Calculated properties

Formula	Symmetry	Theory	Remark	Highest phonon wavenumber at q = 0 (without LO–TO splitting) [1/cm]
GaRhHf	Pnma	SevenNet-l3i5 (machine-learned potential)	without LO-TO splitting	247